Computed values

Measurements on Na2ZnSiO4 (Pc) find a density of 3.4 g/cm³ (single crystal). At the r²SCAN+rVV10 level, Na2ZnSiO4 (Pc) shows a theoretical density of 3.43 g/cc, an energy relative to the most stable decomposition products of -18 meV/atom and a cohesive energy of 4.89 eV/atom.